Calculated properties

[DFT-r2SCAN] NiPt6Sb in Fmmm, orthorhombic: mean Bader charge (Ni) = 0.41 e, mean Bader charge (Pt) = -0.24 e, mean Bader charge (Sb) = 1.02 e
[r2SCAN+U+rVV10] K2AgMnCl5 in Cmc21, orthorhombic: mean Bader charge (K) = 0.86 e, mean Bader charge (Ag) = 0.56 e, mean Bader charge (Mn) = 1.42 e, mean Bader charge (Cl) = -0.74 e
[DFT-r2SCAN] Ta5Nb2 in I4/mmm, tetragonal: mean Bader charge (Ta) = -0.02 e, mean Bader charge (Nb) = 0.06 e
[DFT-r2SCAN] VFeCo2 in P4/mmm, tetragonal: mean Bader charge (V) = 1.02 e, mean Bader charge (Fe) = -0.07 e, mean Bader charge (Co) = -0.48 e
[DFT-r2SCAN] Cu5ZnGe in Cmmm, orthorhombic: mean Bader charge (Cu) = -0.04 e, mean Bader charge (Zn) = 0.25 e, mean Bader charge (Ge) = -0.07 e
[DFT-r2SCAN] La4Ag3Au2 in P-3m1, trigonal: mean Bader charge (La) = 1.33 e, mean Bader charge (Ag) = -0.80 e, mean Bader charge (Au) = -1.47 e
[r2SCAN+rVV10] CsHg2AlSe4 in I222: mean Bader charge (Cs) = 0.80 e, mean Bader charge (Hg) = 0.37 e, mean Bader charge (Al) = 2.22 e, mean Bader charge (Se) = -0.94 e
[DFT-r2SCAN] CaAl9ZrO15(BO3) in P63/m, hexagonal: mean Bader charge (Ca) = 1.63 e, mean Bader charge (Al) = 2.59 e, mean Bader charge (Zr) = 2.68 e, mean Bader charge (B) = 2.43 e, mean Bader charge (O) = -1.67 e
[DFT-r2SCAN] Zr2ZnGa3 in R-3m: mean Bader charge (Zr) = 1.07 e, mean Bader charge (Zn) = -0.41 e, mean Bader charge (Ga) = -0.58 e
[DFT-r2SCAN] Mg3IrO6 in R-3, rhombohedral: mean Bader charge (Mg) = 1.77 e, mean Bader charge (Ir) = 2.32 e, mean Bader charge (O) = -1.27 e
[DFT-r2SCAN] NaLiReCl6 in P-31c, trigonal: mean Bader charge (Na) = 0.90 e, mean Bader charge (Li) = 0.91 e, mean Bader charge (Re) = 1.85 e, mean Bader charge (Cl) = -0.61 e
[DFT-r2SCAN] Ga3Ge in P63/mmc: mean Bader charge (Ga) = 0.08 e, mean Bader charge (Ge) = -0.24 e